DFT results

HISS gives the Zr_Hf–Vac_O pair in m-hafnium(IV) oxide (on the O site with 3 Hf neighbours at a mean 2.08 Å, net spin 1 μB at charge +1 and 0 μB at charge 0, in a metastable form at charge 0) (remark: such values missed their lab check) a relaxation energy in charge state +1, from the equilibrium geometry of charge state 0 of 1.10 eV, an electron–phonon coupling strength (Huang–Rhys factor) in charge state +1, from the geometry of charge state 0 of 34, an accepting-mode phonon energy ħΩ for charge state +1, along the +1/0 configuration coordinate of 27 meV, a relaxation energy in charge state 0, from the equilibrium geometry of charge state +1 of 1.03 eV, an electron–phonon coupling strength (Huang–Rhys factor) in charge state 0, from the geometry of charge state +1 of 32 and an accepting-mode phonon energy ħΩ for charge state 0, along the +1/0 configuration coordinate of 26 meV.
HSE06 hybrid DFT gives the As_Si–Vac_Si pair in diamond cubic elemental silicon (net spin 0 μB at charge +1 and 1 μB at charge 0) (remark: such values missed their lab check) a relaxation energy in charge state +1, from the equilibrium geometry of charge state 0 of 0.13 eV, an electron–phonon coupling strength (Huang–Rhys factor) in charge state +1, from the geometry of charge state 0 of 6.7, an accepting-mode phonon energy ħΩ for charge state +1, along the +1/0 configuration coordinate of 20 meV, a relaxation energy in charge state 0, from the equilibrium geometry of charge state +1 of 0.15 eV, an electron–phonon coupling strength (Huang–Rhys factor) in charge state 0, from the geometry of charge state +1 of 7.0 and an accepting-mode phonon energy ħΩ for charge state 0, along the +1/0 configuration coordinate of 22 meV.
HSE06 hybrid DFT predicts that Co_Si in 4H-carborundum (space group #186) (on the hexagonal site of Si, net spin 4 μB at charge -1 and 3 μB at charge -2) (remark: the spin is unsure; such values missed their lab check) has a relaxation energy in charge state -1, from the equilibrium geometry of charge state -2 of 0.26 eV, an electron–phonon coupling strength (Huang–Rhys factor) in charge state -1, from the geometry of charge state -2 of 2.9, an accepting-mode phonon energy ħΩ for charge state -1, along the -1/-2 configuration coordinate of 79 meV, a relaxation energy in charge state -2, from the equilibrium geometry of charge state -1 of 0.26 eV, an electron–phonon coupling strength (Huang–Rhys factor) in charge state -2, from the geometry of charge state -1 of 2.9 and an accepting-mode phonon energy ħΩ for charge state -2, along the -1/-2 configuration coordinate of 79 meV.
r2SCAN meta-GGA predicts that P_O in quartz (silicon(IV) oxide) (space group #154) (net spin 1 μB at charge +4 and 0 μB at charge +3, in a metastable form at charge +4) (remark: it has rearranged away from the named sites; one charge is never the lowest (negative U); an unsure charge correction; one charge would lose its carrier to a band; such values missed their lab check) has a relaxation energy in charge state +3, from the equilibrium geometry of charge state +4 of 2.84 eV.
DD-r2SCAN predicts that Ag_Si in β-trisilicon tetranitride (net spin 3 μB at charge 0 and 2 μB at charge -1) (remark: such values missed their lab check) has a relaxation energy in charge state 0, from the equilibrium geometry of charge state -1 of 0.63 eV, an electron–phonon coupling strength (Huang–Rhys factor) in charge state 0, from the geometry of charge state -1 of 8.4, an accepting-mode phonon energy ħΩ for charge state 0, along the 0/-1 configuration coordinate of 62 meV, a relaxation energy in charge state -1, from the equilibrium geometry of charge state 0 of 0.73 eV, an electron–phonon coupling strength (Huang–Rhys factor) in charge state -1, from the geometry of charge state 0 of 9.0 and an accepting-mode phonon energy ħΩ for charge state -1, along the 0/-1 configuration coordinate of 70 meV.